{"formula": "L10 MnNi", "sg": "P4/mmm", "xc": "DFT (PBEsol)", "ΔHf [eV/atom]": 0.04}
{"formula": "CaNiBN", "sg": "P4/nmm", "xc": "rMS-RPBEl", "remark": "doubtful: it includes the strain energy of another functional's geometry", "ΔHf [eV/atom]": -0.76}
{"formula": "MgZn3Ge2O8", "sg": "Cm", "xc": "DFT (LDA)", "remark": "doubtful: it includes the strain energy of another functional's geometry", "ΔHf [eV/atom]": -2.00}
{"formula": "In4Se3S3", "sg": "Cm", "xc": "optB88-vdW", "remark": "doubtful: it includes the strain energy of another functional's geometry", "ΔHf [eV/atom]": -0.61}
{"formula": "spinel MgAl2Se4", "xc": "optB86b-vdW", "ΔHf [eV/atom]": -0.99}
{"formula": "SrLiZn2Ga", "sg": "Imm2", "xc": "r2SCAN+SOC", "ΔHf [eV/atom]": -0.22}
{"formula": "Pb2NiF6", "sg": "P-3", "xc": "rVV10", "ΔHf [eV/atom]": -2.29}
{"formula": "TiFe2Pb", "sg": "Fm-3m", "xc": "SCAN", "ΔHf [eV/atom]": 0.17}
{"formula": "SiGe3C6", "sg": "Cm", "xc": "vdW-DF-cx", "remark": "doubtful: it includes the strain energy of another functional's geometry", "ΔHf [eV/atom]": 0.83}
{"formula": "Cu2CdSnSe2S2", "sg": "Fmm2", "xc": "r2SCAN+D3(BJ)+SOC", "ΔHf [eV/atom]": -0.50}
{"formula": "PbZnSe2", "sg": "I-42d", "xc": "DFT (PBEsol)", "ΔHf [eV/atom]": -0.44}
{"formula": "CaY2Au3", "sg": "P4/mmm", "xc": "DFT (r2SCAN)", "ΔHf [eV/atom]": -0.90}
{"formula": "NaGeO6I", "sg": "P312", "xc": "SevenNet-0 (machine-learned potential)", "ΔHf [eV/atom]": -1.09}
{"formula": "Mg2PtAg", "sg": "Fm-3m", "xc": "PET-MAD-S 1.6 (machine-learned potential)", "ΔHf [eV/atom]": -0.60}
{"formula": "RhNi2Zn3", "sg": "P4/mmm", "xc": "DFT (LDA)", "remark": "doubtful: it includes the strain energy of another functional's geometry", "ΔHf [eV/atom]": -0.32}
{"formula": "ZnCd3SSeTe2", "sg": "Cm", "xc": "DFT (PBEsol)", "ΔHf [eV/atom]": -0.48}